Computed values

Within r2SCAN+rVV10, Sr3Ga2As4 (C2/c, No. 15) is found to have an electron DOS mass mde of 0.63 mₑ, an electron effective density of states (Nc) at room temperature of 1.2e+19 per cm³, an energy separation to the next conduction band of 0.22 eV, an effective mass of holes of 0.34 mₑ, a hole DOS mass mdh of 0.40 mₑ and a hole effective density of states (Nv) at room temperature of 6.3e+18 per cm³. pachnolite (NaCaAlF6·H2O) was studied in DFT-r2SCAN, where its electron DOS mass mde equals 0.56 mₑ, its electron effective density of states (Nc) at room temperature equals 1e+19 per cm³, its energy separation to the next conduction band equals 1.58 eV, its effective mass of holes equals 12 mₑ, its hole DOS mass mdh equals 11 mₑ and its hole effective density of states (Nv) at room temperature equals 8.6e+20 per cm³. TmZn3P3 (P63/mmc, No. 194) was studied in DFT-r2SCAN, where its electron DOS mass mde equals 2.9 mₑ, its electron effective density of states (Nc) at room temperature equals 1.2e+20 per cm³, its energy separation to the next conduction band equals 0.00 eV, its effective mass of holes equals 0.44 mₑ, its hole DOS mass mdh equals 0.73 mₑ and its hole effective density of states (Nv) at room temperature equals 1.6e+19 per cm³. Within r2SCAN+U, Na4FeO3 (Cc, No. 9) is found to have an electron DOS mass mde of 0.64 mₑ, an electron effective density of states (Nc) at room temperature of 1.3e+19 per cm³, a gap to the next-higher conduction band in the same spin channel of 1.20 eV, a hole DOS mass mdh of 17 mₑ, a hole effective density of states (Nv) at room temperature of 1.8e+21 per cm³ and an energy separation to the next valence band of the same spin of 0.02 eV. Sb(HF2)F4 (C2/m, No. 12) was studied in r2SCAN+rVV10, where its electron DOS mass mde equals 0.87 mₑ, its electron effective density of states (Nc) at room temperature equals 2e+19 per cm³, its effective mass of holes equals 4.1 mₑ, its hole DOS mass mdh equals 5.0 mₑ, its hole effective density of states (Nv) at room temperature equals 2.8e+20 per cm³ and its splitting of the top two valence bands equals 0.46 eV. CuMnScSe3 (P21/m) was studied in DFT-r2SCAN, where its electron DOS mass mde equals 0.70 mₑ, its electron effective density of states (Nc) at room temperature equals 1.5e+19 per cm³, its gap to the next-higher conduction band in the same spin channel equals 0.17 eV, its effective mass of holes equals 0.91 mₑ, its hole DOS mass mdh equals 2.4 mₑ and its hole effective density of states (Nv) at room temperature equals 9.2e+19 per cm³. CuRuF7 (Imma, No. 74) was studied in DFT-r2SCAN, where its electron DOS mass mde equals 11 mₑ, its electron effective density of states (Nc) at room temperature equals 9.8e+20 per cm³, its gap to the next-higher conduction band in the same spin channel equals 0.20 eV, its effective mass of holes equals 4.9 mₑ, its hole DOS mass mdh equals 12 mₑ and its hole effective density of states (Nv) at room temperature equals 1.1e+21 per cm³. Within r2SCAN+rVV10, Sr2CdSnCl8 (P2/m, No. 10) is found to have an electron DOS mass mde of 2.0 mₑ, an electron effective density of states (Nc) at room temperature of 7.3e+19 per cm³, an energy separation to the next conduction band of 0.17 eV, an effective mass of holes of 1.5 mₑ, a hole DOS mass mdh of 1.8 mₑ and a hole effective density of states (Nv) at room temperature of 5.9e+19 per cm³. CsSrAsBr6 (P312, No. 149) was studied in r2SCAN+rVV10, where its electron DOS mass mde equals 2.6 mₑ, its electron effective density of states (Nc) at room temperature equals 1e+20 per cm³, its energy separation to the next conduction band equals 0.17 eV, its effective mass of holes equals 15 mₑ, its hole DOS mass mdh equals 16 mₑ and its hole effective density of states (Nv) at room temperature equals 1.6e+21 per cm³. Within r2SCAN+U, SrCaCo(PO4)2 (P-1) is found to have an electron DOS mass mde of 23 mₑ, an electron effective density of states (Nc) at room temperature of 2.8e+21 per cm³, a gap to the next-higher conduction band in the same spin channel of 0.07 eV, a hole DOS mass mdh of 16 mₑ, a hole effective density of states (Nv) at room temperature of 1.7e+21 per cm³ and an energy separation to the next valence band of the same spin of 0.08 eV. Na2RhCuH6 (P-3m1, No. 164) was studied in DFT-r2SCAN, where its electron DOS mass mde equals 1.1 mₑ, its electron effective density of states (Nc) at room temperature equals 2.9e+19 per cm³, its energy separation to the next conduction band equals 1.32 eV, its effective mass of holes equals 1.1 mₑ, its hole DOS mass mdh equals 2.3 mₑ and its hole effective density of states (Nv) at room temperature equals 8.8e+19 per cm³. C17H12BrClN2O (P-1, No. 2) was studied in r2SCAN+rVV10, where its electron DOS mass mde equals 9.2 mₑ, its electron effective density of states (Nc) at room temperature equals 7e+20 per cm³, its energy separation to the next conduction band equals 0.16 eV, its effective mass of holes equals 3.5 mₑ, its hole DOS mass mdh equals 5.2 mₑ and its hole effective density of states (Nv) at room temperature equals 2.9e+20 per cm³. Within DFT-r2SCAN, Mg2Ge3O8 (C2/m, No. 12) is found to have an electron DOS mass mde of 0.35 mₑ, an electron effective density of states (Nc) at room temperature of 5.2e+18 per cm³, an energy separation to the next conduction band of 3.01 eV, an effective mass of holes of 4.5 mₑ, a hole DOS mass mdh of 11 mₑ and a hole effective density of states (Nv) at room temperature of 9.3e+20 per cm³. BaLaZnNbO6 (P1) was studied in DFT-r2SCAN, where its electron DOS mass mde equals 6.7 mₑ, its electron effective density of states (Nc) at room temperature equals 4.4e+20 per cm³, its energy separation to the next conduction band equals 0.11 eV, its effective mass of holes equals 1.1 mₑ, its hole DOS mass mdh equals 2.6 mₑ and its hole effective density of states (Nv) at room temperature equals 1.1e+20 per cm³. Ca2MgNpO6 (P21/c, No. 14) was studied in DFT-r2SCAN, where its electron DOS mass mde equals 9.3 mₑ, its electron effective density of states (Nc) at room temperature equals 7.1e+20 per cm³, its gap to the next-higher conduction band in the same spin channel equals 0.00 eV, its exchange splitting between the conduction band minima of the two spin channels equals 0.09 eV, its hole DOS mass mdh equals 34 mₑ and its hole effective density of states (Nv) at room temperature equals 5.1e+21 per cm³. C14H16N2O2S (P-1, No. 2) was studied in r2SCAN+rVV10, where its electron DOS mass mde equals 5.7 mₑ, its electron effective density of states (Nc) at room temperature equals 3.4e+20 per cm³, its energy separation to the next conduction band equals 0.07 eV, its effective mass of holes equals 14 mₑ, its hole DOS mass mdh equals 9.6 mₑ and its hole effective density of states (Nv) at room temperature equals 7.5e+20 per cm³.